Simulation summary

an extra K atom in amorphous Ti35Al15N50, relaxed from the largest voids, mean over sites; r2SCAN (remark: a learned potential made the glass); QB(K), relaxed site: 0.68 e; atomic volume of K at its relaxed site from Bader analysis: 14.2 Å^3; on-site magnetic moment of potassium in its relaxed configuration: 0 Bohr magnetons; distance from K to its nearest neighbor at rest: 2.43 Å
initially clean buckled-dimer Si(100)-p(2×2) with 10.2 Cl atoms added per nm², one impact of a neutral 35 eV Ar atom, normally incident, offset 0.1 Å from the centre of the widest interatomic gap at the top, straight-line path 0.29 Å from the Cl 1.1 Å below the top and 0.60 Å from the Si 3.0 Å below the top, Ts = 0 K; r2SCAN molecular dynamics (remark: one trajectory, not a mean); kinetic energy of the atoms remaining in or on the target in the last MD frame (371 fs): 9.97 eV; increase in potential energy at the end of the 371 fs run: 15.39 eV; energy dissipated by the damping representing the surrounding solid by the end of the 371 fs run: 8.95 eV
clean (100) facet of the cubic polymorph of TaN (distorted structure), surface Ta atom (bonded to 4 N, and to O of the adsorbate; 0.1 Å below the adsorbate-free surface's top heavy atom) beside adsorbed atomic O, at a coverage of 0.65/nm²; PBEsol ΔSCF on r2SCAN+rVV10 geometries (remark: its lab check passed, but had no case like this; the thin slab distorts; the surface is metastable, as it has a lower form; a lower magnetic state wasn't used; the slab is probably too thin, so it may be 0.4 eV off; a bond of the surface opens); tantalum 4f7/2 core-electron binding energy shift (ΔCEBE) from the same level in the substrate: -0.03 eV
wurtzite ZnO(10-10) fluorinated to 11.9 F/nm², C atom (bonded to 2 C and N) of intact adsorbed aniline, at a coverage of 0.75/nm²; r2SCAN on r2SCAN+rVV10 geometries (remark: the surface is metastable, as it has a lower form; a bond of the surface opens); atoms-in-molecules (AIM) charge on C in the ground state: 0.25 e; QTAIM charge of C in the presence of the core hole, including the hole's charge: -0.89 e; adsorbate's uptake of Bader electrons in response to core ionisation (overstates the charge transfer): 0.10
wurtzite-type AlN with yttrium substituted on 33.3% of the cation sites, (0001)-oriented film at -2% biaxial strain, single Al32Y16N48 special quasirandom structure, lowest unconstrained polarization-switching path found for 48 formula units; LDA (remark: not checked against measurements); polarisation switching barrier: 31.1 meV per formula unit
CH3OH* → CH3O* + H* on Ru(0001) precovered with 2.0 CH2CHCHCH2/nm², A = 1.02 nm²; harmonic transition-state theory on r2SCAN+rVV10//rev-vdW-DF2 (remark: the same calculation in rev-vdW-DF2 missed its lab check on clean surfaces' barriers); log10 of the forward rate constant in s⁻¹ at 200 °C: 9.0; log10 of the forward rate constant in s⁻¹ at 300 °C: 9.7; log10 of the forward rate constant in s⁻¹ at 400 °C: 10.1; log10 of the reverse rate coefficient in s⁻¹ per surface site at 300 °C, for unit coverages of the reacting species: 3.4
a-InZnO (In:Zn = 1:1), O atom (bonded to 3 In and 1 Zn at 2.00 to 2.31 Å), non-defective cell, melt-quench realization 7; LAK on r2SCAN geometries (remark: such values missed their lab check; a learned potential made the glass); C_Q(¹⁷O): 2.75 MHz
amorphous In-Ga-Zn oxide (In:Ga:Zn = 3:1:1), In atom (neighbours O at 2.10, 2.10, 2.12, 2.22 and 2.26 Å; nearest metal Zn at 3.04 Å; 5.07 Å from the defect) at an O vacancy with one H 2.9 Å away (charge 0; as H on metal; the missing O was bonded to 2 In, 1 Ga and 1 Zn; the metals nearest to the vacant site are Ga at 1.6 Å, In at 2.2 Å, In at 2.3 Å, Zn at 2.4 Å and Ga at 3.2 Å); LAK on r2SCAN geometries (remark: not checked against measurements; a learned potential made the glass; the structure isn't a minimum in HSE06; it may ionize in a larger cell; the isotropic part lacks core polarization; this form is never the stable one in HSE06); A_iso(¹¹⁵In): 38.5 MHz; weakest principal hyperfine coupling to the indium-115 nucleus: 37.9 MHz; middle eigenvalue of the In-115 hyperfine matrix (ordered by magnitude): 37.9 MHz; A_max(¹¹⁵In) (hyperfine principal value of largest magnitude): 39.6 MHz
4H-SiC (space group P63mc), interstitial C next to interstitial O, net spin 0 μB at charge 0 and 1 μB at charge -1, in a metastable form at charge 0; r2SCAN (remark: this method missed its lab check); acceptor ionization energy (0/−): 1.48 eV; trap depth Ec − Et (0/−): 1.13 eV
an O vacancy with added H near the interface of monoclinic HfO2(001) on amorphous SiO2, 0.6 Å into the amorphous SiO2 from interface 1; r2SCAN (remark: one site in one model; its rebonding leaves an atom further out short of a bond; not checked against measurements); binding energy (positive if bound) relative to interstitial H 3.2 Å into the amorphous SiO2 (Fermi level at the CBM of monoclinic HfO2): 0.83 eV
amorphous Si3N4 functionalized with NH2 (4.3/nm²) and NH (4.3/nm²), etch step (*N)2(*NH)Si(NH2) + HF(g) + NH3(g) → (*N)2SiF(NH2)···*NH2 + NH3(g) (HF adding across the Si-N back bond (to *NH), with NH3 as the proton's relay), Si with initial-state bonds to N at 1.71, 1.71, 1.81 and 1.85 Å, in a 1.16 nm² cell; r2SCAN+rVV10 (remark: one patch of a glass that a learned potential made; one site of one small amorphous model; the surface is metastable, as it has a lower form); position of the slab's highest filled level prior to reaction, with the vacuum level set to zero: -4.52 eV; lowest unoccupied orbital energy of the initial slab on the absolute vacuum scale: -0.78 eV
O vacancy plus H close to the interface between orthorhombic-phase Hf0.5Zr0.5O2(100) and amorphous SiO2, z = 5.7 Å into amorphous SiO2, with z = 0 at interface 1; HISS (remark: one site in one model; shallow levels aren't counted; the passivant doesn't stay bonded at the defect; includes a wider rearrangement of the stack); q_stable at EF = E_VBM of orthorhombic Hf0.5Zr0.5O2: 3 e; preferred charge state with EF at the bottom of the conduction band of orthorhombic Hf0.5Zr0.5O2: -1 e
amorphous In-Ga-Zn oxide (In:Ga:Zn = 5:1:6), O atom (neighbours Ga at 1.92 Å (which has 5 O), Zn at 2.02 Å (4 O), In at 2.20 Å (4 O), In at 2.21 Å (6 O); 3.21 Å from the defect) at an O vacancy holding one H (charge -1; as H on metal; the missing O was bonded to 2 In and 2 Zn; nearest metals Zn at 1.8 Å, In at 1.9 Å, In at 1.9 Å, Zn at 2.5 Å and Zn at 3.1 Å); HSE06 ΔSCF on r2SCAN geometries (remark: not checked against measurements; a learned potential made the glass; the structure isn't a minimum in HSE06; metals trap two of the electrons, and in HSE06 such forms are almost never as stable as charge +1; without the cell's charged background, about 0.2 eV higher per unit of positive charge); oxygen 1s core-level binding energy minus its mean value in the film without defects: 0.77 eV
the transition state of the gas-phase protolysis WH(NH2)Cp2 + NH3 → W(NH2)2Cp2 + H2, singlet path; ωB97X-D3(BJ); distance between the W and H atoms of the bond being broken: 1.87 Å; Mayer bond order for the W-H bond being cleaved: 0.47; distance between the H and N atoms of the bond being broken: 1.39 Å; Mayer bond order for the H-N bond being cleaved: 0.33; length of the forming W–N bond: 2.11 Å; forming-bond W-N Mayer BO: 0.74
Sb4 cluster on Ir(111), most stable three-dimensional or standing geometry; r2SCAN+rVV10; d_min(Sb-Sb) in the cluster: 2.76 Å; min. distance to a surface iridium atom: 2.58 Å; Bader net charge on the supported cluster (positive = electron-deficient): 1.43 e; total Hirshfeld spin moment of the cluster: 0.0 Bohr magnetons; cluster–substrate binding energy excluding the relaxation of the detached cluster (positive = bound): 10.22 eV
a-InGaO (In:Ga = 2:1), O atom (of a hydroxyl; neighbours In at 2.15 Å (which has 5 O), In at 2.30 Å (7 O), In at 2.56 Å (7 O); H at 0.967 Å; 0.97 Å from the defect) at interstitial H (charge -1; as a hydroxyl; nearest metals In at 2.6 Å, In at 2.6 Å, Ga at 2.8 Å, Ga at 2.9 Å and In at 2.9 Å); r2SCAN (remark: not checked against measurements; a learned potential made the glass; it may ionize in a larger cell; metals trap two of the electrons, and in HSE06 such forms are almost never as stable as charge +1; includes a lasting rearrangement of the glass; without the cell's charged background, about 0.2 eV higher per unit of positive charge; with the core hole its sign may differ); ΔEB(O 1s, initial state) with respect to the pristine-film O average: -0.04 eV; ΔEB(O 1s, initial state) with respect to the same site in the defect-free cell: 0.47 eV
Al6Re (space group Cmcm, no. 63), Al excess of 0.2 at.%; RPBE + dilute-defect thermodynamics (remark: the same calculation in r2SCAN missed its lab check on diffusion in compounds; a lower path may exist; may depend on the cell's size); effective diffusion activation energy parallel to a at 300 °C, divacancy mechanism, including formation and migration terms: 4.30 eV
Ge(111) with a full monolayer of atomic H in atop positions, ordered monolayer of the alkyne C8H6 (Ge-H* + R-C≡CH → Ge-CH=CHR*, R = phenyl), Γ = 3.61 molecules nm⁻², 2/cell; rev-vdW-DF2 (remark: this kind of calculation missed its lab check; such changes were mostly too negative); ΔΦ (vacuum level shift, no band bending): -0.82 eV
GaAs (F-43m) with Sn on 3.12% of the As sites (6.9×10²⁰ cm⁻³), periodic array of neutral dopants, at the undoped r2SCAN lattice, no spin-orbit coupling; TASK on r2SCAN geometries (remark: not checked against measurements); rms hole–impurity matrix element times supercell volume at momentum transfer 0.55 Å⁻¹, 0.27 eV from the band edge: 160 eV Å³
a single H adatom on Pd(111); transition-state theory on PBEsol (remark: the same calculation in r2SCAN+rVV10 missed its lab check on barriers); Γ_hop per path in the easiest direction at 25 °C: 1.9e+10 s⁻¹; Γ_hop per path in the easiest direction at 100 °C: 7.1e+10 s⁻¹; Γ_hop per path in the easiest direction at 250 °C: 3.4e+11 s⁻¹
SnS-type SnGeSSe monolayer in which Ge and Se sit on the upper side and Sn and S on the lower side, undistorted form, lattice and atoms fully relaxed; LDA (remark: not checked against measurements); E − E_polar: 10.96 meV per 4-atom cell
monoclinic Hf0.5Zr0.5O2 of space group P21/c doped with Gd at a 12.5% cation-site fraction and F at a 6.25% anion-site fraction, relaxed lattice parameters and positions (zero stress), one Hf14Zr14Gd4O60F4 SQS, no configurational averaging; r2SCAN+rVV10 (remark: not checked against measurements); shortest edge length of the pseudo-cubic unit cell: 5.181 Å; second-longest pseudocubic lattice parameter: 5.238 Å; max(apc, bpc, cpc): 5.331 Å
interstitial hydrogen near the GeO2/Ge(001) heterointerface, 0.1 Å into the Ge from interface 2, bonded to 1 O at charge +1, bonded to 1 O at charge -1; r2SCAN (remark: one site in one model; the H stays a proton, with its electrons on the stack's own atoms; the same calculation in HSE06 missed its lab check); effective electron correlation energy, U_eff, of the defect in charge state 0: -0.69 eV
HCl-covered tetragonal SrTiO3(001), TiO2-terminated, at 2.5 HCl per nm², starting from the bare surface, cell area 1.21 nm²; r2SCAN+rVV10 (remark: from a provisional projection); mean ICOHP of the intact back bonds to Sr, Ti before the modification (surface O bonded to 1 H of the added atoms): -2.66 eV; mean ICOHP of the intact back bonds to Sr, Ti after the modification (surface O bonded to 1 H of the added atoms): -1.52 eV
the gas-phase abstraction SiCl(CH3)3 + CH3 → Si(CH3)3 + CH3Cl; ωB97X-D3(BJ); Si–Cl bond distance (reacting bond, first reactant): 2.08 Å; BO_Mayer(Si–Cl) of the reacting bond in reactant 1: 1.09; net charge on the Si atom in reactant 1 by Hirshfeld partitioning: 0.39 e
regular Hf atom (as a self-trapping site) near the interface of La-doped HfO2/SiO2 on Si(001), first SiO2/a-HfO2 interface (no. 2), 0.7 Å inside the HfO2, site coordination 5 O; HISS (remark: one site in one model; shallow levels aren't counted); single stable charge state over the full range of EF in the Si gap: 0.00 e
(101) surface of α-cristobalite SiO2 with 4.9 Q³ silanols per nm², reaction O-Ge(OEt)3* + Te(SiMe3)2 → O-Ge(OEt)2(Te(SiMe3))* + SiMe3(OEt) (ligand swap with a co-reactant; following O-H* + Ge(OEt)4 → O-Ge(OEt)3* + EtOH; the grafted Ge is bonded to one O of the surface), simulation cell of area 1.63 nm²; r2SCAN+rVV10; length of the newly formed Ge–Te bond in the product: 2.52 Å
Mo3Al (space group Pm-3n, no. 223), Ti impurity, Δμi ≤ 0 and vacancy E_f ≥ 0 as the only bounds on the rich limits, no limits from other compounds; RPBE on r2SCAN geometries (remark: the same calculation in r2SCAN missed its lab check; this route is in doubt); equilibrium Ea for Mo-vacancy-assisted diffusion from the ground-state site, Mo-rich: 6.24 eV; equilibrium Ea for Mo-vacancy-assisted diffusion from the ground-state site, Al-rich: 5.93 eV
Pca21 HfO2 with Se replacing 1.56% of the anions, Hf32O63Se periodic cell, no epitaxial constraint, relaxed lattice; PBEsol; ⟨ε^S⟩, static relative permittivity: 23.1; εaa(0) at fixed strain, a being the long axis: 20.7; static relative permittivity εr along the b axis at constant strain: 25.5; clamped static relative permittivity along the polar axis c: 23.0
an extra Ir atom in amorphous LaAlO3, charge +2, Fermi level at mid-gap, mean over cells' lowest sites; PBEsol on r2SCAN geometries (remark: not checked against measurements; a learned potential made the glass); solution energy referenced to bulk Ir: 3.35 eV; dissolution energy with respect to a free Ir atom: -5.02 eV
amorphous InGaZnO4 with 6.9 OH per nm², band of the Ga-O stretch of OH bonded to Ga (the lower in wavenumber of 2 such; one mode per cell) at the reacting site before the step O-H* + SiMe3(NMe2) → O-SiMe3* + HNMe2, 1.2 nm² cell; rev-vdW-DF2 (remark: one small patch, and a learned potential made the glass); bond length averaged over the stretching bonds: 1.840 Å
monoclinic HfO2 (space group P21/c), Ca on Hf's site next to interstitial H, charge 0, spin 1/2, about C1 symmetry, nucleus: Ca with 1 H at 2.18 Å and 7 O at 2.21 to 2.48 Å, part of the defect, 2.48 Å from the atom with the most spin; DD-PBE0 on HSE06 geometries (remark: this charge is never the stable one); atomic spin population (Voronoi partitioning): 0.007 electrons